When Cd4 Hg2 S1 Se5 (space group P3m1) (+1.6% equibiaxial strain in (11-20)) is calculated with PBE+D3, the strain energy is 2.669 meV atom⁻¹ and the average of the two in-plane principal stresses (tension taken as positive) is 0.997 GPa.
We ran PET-OMat-S (machine-learned potential) on Co1 Ge4 Ni1 Pt2 (space group Pm) (uniaxial strain ε = -1.6% along [100]) and found that its strain energy is 1.518 meV atom⁻¹ and its tension-positive uniaxial stress is -2.049 GPa.
When Fe2 Mn1 (space group C2/m) (-0.8% equibiaxial strain in (010)) is calculated with MEAM (force field), the strain energy is 0.590 meV atom⁻¹ and the average of the two in-plane principal stresses (tension taken as positive) is -0.985 GPa.
When BaHg (space group Pm-3m) (+2% biaxial strain in the (001) plane) is calculated with GGA-PBE (remark: doubtful), the strain energy is 4.077 meV atom⁻¹.